{"formula": "Hf4IrAg", "sg": "P4/mmm", "xc": "r2SCAN", "net spin moment [μ_B/atom]": 0.00}